Simulation summary

compound  space group  method  result
EuPt$_2$In  Cmcm  PBE  density 12.56 g/cm³; energy above competing phases 81 meV/atom; cohesive energy 4.57 eV/atom; states at Fermi level 0.87 per eV per atom
RbMn$_2$TcN$_4$  I$\bar{4}$2m  PBE0  calculated least direct gap 2.34 eV; density 4.99 g/cm³
Li2CoSi3  P63/mmc  r²SCAN  volume 13.0 Å³ per atom
LaFeAsN  P4/nmm  r²SCAN  largest atomic moment 2.99 μB; magnetisation 0.00 T; size of the spin polarisation at Fermi level 0.0 %; lead of parallel spins over the best other order -270.9 meV per magnetic atom